When SrCd₂O₃ (space group Immm, orthorhombic) is calculated with AK13, the one-third of the trace of the high-frequency dielectric tensor is 4.361 and the n∞ (orientational average) is 2.088.
When LiYPdGe (space group F-43m) is calculated with DFT (PBEsol) (remark: doubtful), the one-third of the trace of the high-frequency dielectric tensor is 21.39 and the n∞ (orientational average) is 4.625.
We ran DFT (PBEsol) on Cs₄Ba₃SrBi₄ (space group I-42m, tetragonal) (remark: doubtful) and found that its one-third of the trace of the high-frequency dielectric tensor is 7.355 and its n∞ (orientational average) is 2.712.
We ran DFT (PBEsol) on InAl₄As₄Sb (space group I-4m2, tetragonal) (on the lattice of GaAl4As4Sb) (remark: doubtful) and found that its one-third of the trace of the high-frequency dielectric tensor is 10.65 and its n∞ (orientational average) is 3.264.
When Ra₂SrCaBr₈ (space group C2/m, monoclinic) is calculated with SG4, the one-third of the trace of the high-frequency dielectric tensor is 3.355 and the n∞ (orientational average) is 1.832.
When Zn₆SeTe₅ (space group Pmm2, orthorhombic) is calculated with DFT (PBEsol) (remark: doubtful), the one-third of the trace of the high-frequency dielectric tensor is 8.907, the κl,avg (300 K) is 11.29 W m⁻¹ K⁻¹, the average lattice thermal conductivity of the isotopically pure crystal at 300 K is 11.62 W m⁻¹ K⁻¹ and the n∞ (orientational average) is 2.984.
We ran r²SCAN+D3(BJ) on KAuSe₂ (space group P4/mbm, tetragonal) (-3% biaxial strain in the (100) plane) (remark: doubtful) and found that its one-third of the trace of the high-frequency dielectric tensor is 7.328 and its n∞ (orientational average) is 2.707.
When Sn3Pb5O12 (space group P1) (+0.5% biaxial strain in the (001) plane) is calculated with DFT (r2SCAN) (remark: doubtful), the one-third of the trace of the high-frequency dielectric tensor is 6.291 and the n∞ (orientational average) is 2.508.
When strontium fluorotitanate (space group Fm-3m, cubic) is calculated with DFT (PBEsol), the one-third of the trace of the high-frequency dielectric tensor is 2.072, the n∞ (orientational average) is 1.440, the optical anisotropy Δn (ne − no) is 0.000 and the softest optical mode frequency at q = 0 (negative if unstable) is 20.09 cm^-1.
We ran r²SCAN+D3(BJ)-ATM on ZnAlBO₄ (space group I-4, tetragonal) and found that its one-third of the trace of the high-frequency dielectric tensor is 2.979, its n∞ (orientational average) is 1.726 and its optical anisotropy Δn (ne − no) is -0.006.
We ran EV93 on KLaSnF₆ (space group P3, trigonal) and found that its one-third of the trace of the high-frequency dielectric tensor is 2.819, its n∞ (orientational average) is 1.679 and its optical anisotropy Δn (ne − no) is 0.038.
When KNaPbHgCl6 (space group R3) is calculated with DFT (LDA), the one-third of the trace of the high-frequency dielectric tensor is 3.935 and the n∞ (orientational average) is 1.984.